Computed values

DFT (PBEsol) run on Zn3PBi (space group Pmm2, no. 25), +0.8% biaxial strain in the (001) plane finished: electronic DOS in a window of about ±0.2 eV centered on the Fermi energy = 0.241 states/eV per atom, strain energy per atom = 0.386 meV atom⁻¹, average in-plane stress (tensile positive) = 0.407 GPa
DFT (PBE) run on PdTeSe (space group C2/m, no. 12) finished: electronic DOS in a window of about ±0.2 eV centered on the Fermi energy = 0.460 states/eV per atom
DFT (PBE) run on Fe2Co2PtNi3 (space group P4mm), -3% uniaxial strain along [001], other dimensions held finished: electronic DOS in a window of about ±0.2 eV centered on the Fermi energy = 0.695 states/eV per atom, spin polarisation of the electronic states near the Fermi level = -48.86 %, max. atomic spin moment ms = 2.875 Bohr magnetons, strain energy per atom = 9.640 meV atom⁻¹, tension-positive uniaxial stress = -8.900 GPa
DFT (LDA) run on SiC (carborundum) (space group P63/mmc, no. 194), +2% uniaxial strain along [11-20], other dimensions held finished: electronic DOS in a window of about ±0.2 eV centered on the Fermi energy = 0.112 states/eV per atom, strain energy per atom = 5.861 meV atom⁻¹, tension-positive uniaxial stress = 11.13 GPa
DFT (PBEsol) run on NbP (niobium monophosphide) (space group P-6m2, no. 187), -0.75% biaxial strain in the (10-10) plane finished: electronic DOS in a window of about ±0.2 eV centered on the Fermi energy = 0.294 states/eV per atom, average electron speed at the Fermi level = 3.135 10⁵ m/s, strain energy per atom = 2.326 meV atom⁻¹, average in-plane stress (tensile positive) = -2.850 GPa
DFT (PBE) run on NbW2 (space group I4/mmm, no. 139) finished: electronic DOS in a window of about ±0.2 eV centered on the Fermi energy = 0.392 states/eV per atom, average electron speed at the Fermi level = 8.391 10⁵ m/s
PBE+rVV10L run on BaSrZr2Te6 (space group P-6m2) finished: electronic DOS in a window of about ±0.2 eV centered on the Fermi energy = 0.422 states/eV per atom
WC run on TaNbW2 (space group P2/m) finished: electronic DOS in a window of about ±0.2 eV centered on the Fermi energy = 0.680 states/eV per atom, average electron speed at the Fermi level = 5.941 10⁵ m/s